DFT results

With N12-SX, we obtain for Mg2CdHf3N6 (P31m, #157) (remark: doubtful: it includes the strain energy of another functional's geometry) a mixing energy relative to MgHfN2 and CdHfN2 in the P3m1 structure of -2.381 meV per atom.